V₅Pt in Cmmm was studied in PBEsol, where its compression modulus equals 224 GPa.